DFT results

Within r²SCAN+rVV10//rev-vdW-DF2, the reaction Al(hfac)(CH3)* → Al(CH3)* + hfac* on Al/Cu-terminated θ-CuAl2(101) (hfac: hexafluoroacetylacetonate) (remark: this method puts whole depositions too far uphill; the surface itself rearranges) is found to have a reaction energy for separately adsorbed reactants and products of 0.87 eV.
the reaction Ni(EtCp)* → Ni(cyclo[C(CHCH3)CHCHCHCH])* + H* on Al-terminated NiAl(100) was studied in r²SCAN+rVV10//rev-vdW-DF2 (remark: this method puts whole depositions too far uphill), where its reaction energy for separately adsorbed reactants and products equals -0.21 eV.
Al(CH3CH(CH2)CH3)2(Me-amd)* → Al(CH3CH(CH2)CH3)2* + Me-amd* on the Al/Ru-terminated RuAl(110) surface (Me-amd: N,N'-dimethylacetamidinate) was studied in optB88-vdW//rev-vdW-DF2 (remark: this method puts whole depositions too far uphill), where its reaction energy for separately adsorbed reactants and products equals 0.01 eV.
breakdown of CHCHCCHCHCHCO already adsorbed on rhodium (100) into CHCHCHCCHCH* and CO* was studied in optB88-vdW//rev-vdW-DF2 (remark: not checked against measurements), where its reaction energy for separately adsorbed reactants and products equals -0.32 eV.
The reaction Al-O + HCl → Al-Cl + H-O of one molecule with one Al-O bond in LaAlO3 (amorphous) (one typical bond, r(Al–O) = 1.79 Å, CN(attacked Al) = 4 O, CN(leaving O) = 2 Al + 1 La, θ at O = 93°, 126° relative to the bond) was studied in rev-vdW-DF2 on r²SCAN+rVV10 geometries (remark: the same calculation in r2SCAN+rVV10 missed its lab check on reaction energies; a learned potential made the glass; other bonds change too; the search is unsure in glasses with a metal; the molecule falls apart with no barrier; the attacked bond doesn't fully break), where its energy of the product minus that of the free molecule plus the empty glass equals 0.81 eV.
Within RPBE//r²SCAN+rVV10, the reaction Cu(acac)2 → Cu(acac)* + acac* (dissociative adsorption) on pristine Cu(111) surface (slab model with a 0.88 nm² lateral cell) (remark: not checked against measurements) is found to have a product energy referenced to the separated reactants of 1.19 eV.
the loss of one Cl atom from adsorbed SiHCl to the Si/Ti-terminated Ti5Si3(0001) surface, leaving SiH* and Cl* was studied in rev-vdW-DF2 (remark: not checked against measurements; the program warned about an electronic state), where its reaction energy for separately adsorbed reactants and products equals -1.10 eV.
Within r²SCAN+rVV10//rev-vdW-DF2, the reaction AlI* → Al* + I* on Al-terminated D023-ZrAl3(110) (remark: this method puts whole depositions too far uphill) is found to have a reaction energy for separately adsorbed reactants and products of -0.40 eV.